Relaxed structures from a DFT study of CHCCH adsorbed on Ni/Si-terminated NiSi(111) precovered with 13.0 O per nm²

They can include metastable forms and reference structures, such as a clean host or a free molecule. Learned potentials proposed many of the starting structures, and made any amorphous part.

A slab (C3H2Ni42O15Si48), relaxed in rev-vdW-DF2 with the first 51 atoms held:
110
Lattice="12.2077 0 0 -3.6401 9.4845 0 0 0 25" pbc="T T F"
Si 10.925 0.632 6
Si 5.643 3.794 6
Si 0.36 6.955 6
Ni 10.224 2.833 6.214
Ni 4.942 5.995 6.214
Ni -0.341 9.156 6.214
Si 5.426 0.475 6.349
Si 0.144 3.637 6.349
Si 7.069 6.798 6.349
Si 1.746 1.488 6.425
Si 8.671 4.65 6.425
Si 3.389 7.811 6.425
Ni 3.874 2.291 6.56
Ni -1.409 5.453 6.56
Ni 5.516 8.614 6.56
Si 8.455 1.331 6.774
Si 3.172 4.492 6.774
Si -2.11 7.654 6.774
Ni 6.365 2.25 7.511
Ni 1.083 5.412 7.511
Ni 8.008 8.573 7.511
Ni -0.119 1.743 7.78
Ni 6.806 4.905 7.78
Ni 1.523 8.066 7.78
Si 9.998 2.662 8.517
Si 4.716 5.824 8.517
Si -0.567 8.985 8.517
Ni 2.372 1.702 8.731
Ni 9.297 4.863 8.731
Ni 4.015 8.025 8.731
Si 6.102 0.357 8.942
Si 4.499 2.505 8.866
Si 0.82 3.518 8.942
Si -0.783 5.667 8.866
Si 7.745 6.68 8.942
Si 6.142 8.828 8.866
Ni 8.229 1.16 9.077
Ni 2.947 4.321 9.077
Ni -2.336 7.483 9.077
Si 0.603 0.2 9.291
Si 7.528 3.361 9.291
Si 2.246 6.522 9.291
Ni 10.721 1.119 10.028
Ni 5.438 4.28 10.028
Ni 0.156 7.441 10.028
Ni 4.236 0.612 10.296
Ni -1.046 3.773 10.296
Ni 5.879 6.934 10.296
Si 2.147 1.531 11.033
Si 9.072 4.692 11.033
Si 3.789 7.854 11.033
Ni 1.424 3.649 11.157
Ni 8.282 6.863 11.227
Si -0.031 5.438 11.269
Si 6.819 8.752 11.349
Ni 6.595 0.574 11.405
Si 8.777 1.396 11.414
Si 3.675 4.659 11.359
Si 5.147 2.385 11.507
Ni 7.298 3.276 11.513
Si -1.827 7.428 11.502
Ni -3.219 9.373 11.473
Ni 2.093 6.307 11.57
Si 1.327 8.596 11.912
Si -0.291 2.204 11.989
Si 6.688 5.526 12.104
Ni -0.83 9.269 12.185
Ni 9.84 3.045 12.511
Ni 4.556 6.4 12.555
Ni 3.262 2.997 12.716
Ni -1.772 5.402 12.767
Ni 0.071 7.01 12.765
Ni 4.757 8.921 12.759
Ni 10.34 0.718 13.233
Ni 5.551 3.95 13.179
Si 1.697 4.687 13.182
Ni 6.695 7.592 13.229
Ni 7.729 1.774 13.414
O 0.071 1.468 13.578
Si 1.531 0.639 13.771
Si 6.204 0.223 13.909
O 2.569 1.903 14.211
O 0.761 4.021 14.346
Ni 0.14 8.715 14.492
Si -0.864 4.296 14.634
Si -1.076 6.773 14.62
Si 3.766 7.174 14.607
O 2.424 8.205 14.701
O 5.062 1.058 14.825
Si 7.104 4.286 14.885
Si 8.087 7.164 14.938
Si 9.465 2.167 14.975
O 8.201 5.506 15.092
Si 4.486 4.354 15.181
O 7.954 2.888 15.281
O 3.445 5.66 15.272
Si 6.025 8.766 15.293
C -1.83 9.091 15.299
C -2.421 7.727 15.448
Si 3.633 1.623 15.464
O 10.668 3.12 15.559
O -0.703 5.583 15.702
O 4.691 7.929 15.735
O 9.531 0.809 15.917
O 5.919 4.625 15.998
O 3.83 3.106 16.083
O 7.219 7.971 16.113
C 2.828 0.103 16.153
H -2.373 7.373 16.497
H -0.58 9.081 17.096

A slab (C3H2Ni42O15Si48), relaxed in rev-vdW-DF2 with the first 51 atoms held:
110
Lattice="12.2077 0 0 -3.6401 9.4845 0 0 0 25" pbc="T T F"
Si 10.925 0.632 6
Si 5.643 3.794 6
Si 0.36 6.955 6
Ni 10.224 2.833 6.214
Ni 4.942 5.995 6.214
Ni -0.341 9.156 6.214
Si 5.426 0.475 6.349
Si 0.144 3.637 6.349
Si 7.069 6.798 6.349
Si 1.746 1.488 6.425
Si 8.671 4.65 6.425
Si 3.389 7.811 6.425
Ni 3.874 2.291 6.56
Ni -1.409 5.453 6.56
Ni 5.516 8.614 6.56
Si 8.455 1.331 6.774
Si 3.172 4.492 6.774
Si -2.11 7.654 6.774
Ni 6.365 2.25 7.511
Ni 1.083 5.412 7.511
Ni 8.008 8.573 7.511
Ni -0.119 1.743 7.78
Ni 6.806 4.905 7.78
Ni 1.523 8.066 7.78
Si 9.998 2.662 8.517
Si 4.716 5.824 8.517
Si -0.567 8.985 8.517
Ni 2.372 1.702 8.731
Ni 9.297 4.863 8.731
Ni 4.015 8.025 8.731
Si 6.102 0.357 8.942
Si 4.499 2.505 8.866
Si 0.82 3.518 8.942
Si -0.783 5.667 8.866
Si 7.745 6.68 8.942
Si 6.142 8.828 8.866
Ni 8.229 1.16 9.077
Ni 2.947 4.321 9.077
Ni -2.336 7.483 9.077
Si 0.603 0.2 9.291
Si 7.528 3.361 9.291
Si 2.246 6.522 9.291
Ni 10.721 1.119 10.028
Ni 5.438 4.28 10.028
Ni 0.156 7.441 10.028
Ni 4.236 0.612 10.296
Ni -1.046 3.773 10.296
Ni 5.879 6.934 10.296
Si 2.147 1.531 11.033
Si 9.072 4.692 11.033
Si 3.789 7.854 11.033
Ni 1.535 3.686 11.066
Si -0.019 5.427 11.24
Ni 8.311 6.879 11.223
Si 6.861 8.733 11.348
Ni 6.627 0.55 11.401
Si 8.807 1.396 11.399
Si 3.701 4.624 11.437
Si 5.144 2.348 11.525
Ni 7.289 3.262 11.506
Ni 2.116 6.278 11.549
Si -1.82 7.547 11.479
Ni 0.426 0.058 11.603
Si 1.331 8.581 11.901
Si -0.268 2.466 12.075
Si 6.712 5.51 12.082
Ni -0.818 9.314 12.283
Ni 9.74 3.113 12.511
Ni 4.604 6.419 12.551
Ni -1.866 5.509 12.692
Ni 0.068 6.985 12.703
Ni 4.882 8.925 12.736
Ni 3.243 2.906 12.783
Ni 10.601 0.84 13.013
Ni 5.511 3.953 13.13
Si 1.625 4.542 13.208
Ni 6.807 7.549 13.252
Ni 7.7 1.727 13.381
O 0.296 3.396 13.644
Si 6.238 0.12 13.882
Si 1.377 0.35 13.986
O 2.471 1.656 14.235
O -0.17 0.68 14.283
Si -1.136 4.047 14.395
Ni 0.284 8.508 14.549
Si -0.906 6.544 14.601
Si 3.784 6.991 14.63
O 2.522 8.126 14.725
O 5.057 0.944 14.759
Si 9.375 1.949 14.938
Si 7.058 4.129 14.878
Si 8.194 6.985 15.008
Si 4.388 4.185 15.156
O 8.166 5.317 15.154
O 7.848 2.681 15.251
O 3.4 5.516 15.33
Si 6.102 8.507 15.31
Si 3.615 1.428 15.444
O -0.379 5.183 15.398
C -1.65 8.76 15.39
O 10.485 3.004 15.526
C -2.251 7.394 15.559
O 9.476 0.573 15.82
O 4.786 7.646 15.753
O 5.84 4.411 15.96
O 3.752 2.923 16.053
O 7.336 7.828 16.173
C -0.649 9.338 16.207
H -2.206 7.023 16.602
H -0.358 8.897 17.166

A slab (Ni42O15Si48), relaxed in rev-vdW-DF2 with the first 51 atoms held:
105
Lattice="12.2077 0 0 -3.6401 9.4845 0 0 0 25" pbc="T T F"
Si 10.925 0.632 6
Si 5.643 3.794 6
Si 0.36 6.955 6
Ni 10.224 2.833 6.214
Ni 4.942 5.995 6.214
Ni -0.341 9.156 6.214
Si 5.426 0.475 6.349
Si 0.144 3.637 6.349
Si 7.069 6.798 6.349
Si 1.746 1.488 6.425
Si 8.671 4.65 6.425
Si 3.389 7.811 6.425
Ni 3.874 2.291 6.56
Ni -1.409 5.453 6.56
Ni 5.516 8.614 6.56
Si 8.455 1.331 6.774
Si 3.172 4.492 6.774
Si -2.11 7.654 6.774
Ni 6.365 2.25 7.511
Ni 1.083 5.412 7.511
Ni 8.008 8.573 7.511
Ni -0.119 1.743 7.78
Ni 6.806 4.905 7.78
Ni 1.523 8.066 7.78
Si 9.998 2.662 8.517
Si 4.716 5.824 8.517
Si -0.567 8.985 8.517
Ni 2.372 1.702 8.731
Ni 9.297 4.863 8.731
Ni 4.015 8.025 8.731
Si 6.102 0.357 8.942
Si 4.499 2.505 8.866
Si 0.82 3.518 8.942
Si -0.783 5.667 8.866
Si 7.745 6.68 8.942
Si 6.142 8.828 8.866
Ni 8.229 1.16 9.077
Ni 2.947 4.321 9.077
Ni -2.336 7.483 9.077
Si 0.603 0.2 9.291
Si 7.528 3.361 9.291
Si 2.246 6.522 9.291
Ni 10.721 1.119 10.028
Ni 5.438 4.28 10.028
Ni 0.156 7.441 10.028
Ni 4.236 0.612 10.296
Ni -1.046 3.773 10.296
Ni 5.879 6.934 10.296
Si 2.147 1.531 11.033
Si 9.072 4.692 11.033
Si 3.789 7.854 11.033
Ni 6.673 0.521 11.141
Ni 1.327 3.699 11.224
Si 3.618 4.612 11.293
Si 6.941 8.627 11.304
Si 8.638 1.523 11.434
Si -0.102 5.547 11.428
Ni 2.008 6.304 11.53
Ni 8.309 6.8 11.536
Si -1.744 7.567 11.451
Ni -3.168 9.411 11.488
Si 5.13 2.28 11.592
Ni 7.247 3.305 11.597
Si 1.34 8.616 11.824
Si 6.295 5.573 12.046
Si -0.263 2.197 12.084
Ni -0.767 9.329 12.321
Ni 9.912 3.109 12.492
Ni 3.178 2.965 12.668
Ni 5.378 7.758 12.676
Ni 10.129 0.693 12.776
Ni -1.829 5.684 12.793
Ni 5.429 3.897 13.23
Ni 2.939 7.971 13.221
Si 1.744 4.735 13.289
Ni 3.814 5.694 13.294
Ni 0.348 7.218 13.342
Ni 6.411 1.616 13.355
O 0.163 1.457 13.619
Si 8.362 6.626 13.881
Si 1.561 0.641 14.013
O 2.666 1.942 14.219
O 0.725 4.314 14.505
O 8.093 5.185 14.618
Si 9.642 2.152 14.659
Si 7.125 3.868 14.729
Si -0.94 4.415 14.659
Si -1.528 6.895 14.723
Si 6.159 8.565 14.697
O 7.651 7.829 14.763
O 5.321 0.981 14.873
Si 1.512 8.72 14.915
O 8.087 2.566 15.084
Ni -0.716 8.834 15.173
O 9.936 0.633 15.262
Si 3.756 7.152 15.336
Si 4.592 4.276 15.439
Si 3.754 1.447 15.461
O 10.713 3.098 15.469
O -1.184 5.648 15.763
O 5.181 7.829 15.799
O 6.146 4.227 16.017
O 3.771 5.61 15.978
O 3.911 2.934 16.133
O 2.516 8.02 16.051
